Computed values

| crystal | system | method | remark | core-level Hf 4f7/2 binding-energy shift (relative to the substrate's own line) [eV] | initial-state part of the Hf 4f7/2 shift (relative to the substrate's own line) [eV] | final-state (screening) part of the Hf 4f7/2 shift (relative to the substrate's own line) [eV] |
|---|---|---|---|---|---|---|
| amorphous HfO2 with 6.7 OH groups/nm² | surface Hf atom (bonded to 6 O, and to Cl of the adsorbate; 1.4 Å below the adsorbate-free surface's top heavy atom) beside intact adsorbed TaCl5, adsorbed at a surface density of 0.84 × 10¹⁴ per cm² | r2SCAN ΔSCF on r2SCAN+rVV10 geometries | its lab check passed, but had no case like this; one small patch, and a learned potential made the glass; a bond of the surface opens; less sure for a transition metal in a compound | 0.75 | 0.64 | 0.11 |